DFT results

| Formula | Space group | Method | Mean bond length at the Cd site for 6-fold coordination [Å] |
|---|---|---|---|
| ZnCdAl4O8 | Amm2 | DFT-PBEsol | 2.305 |
| Cd1 Mn1 O7 V2 | C2 | DFT-PBE | 2.388 |
| CdPb3Sn2S6 | Pm | DFT-PBE | 2.840 |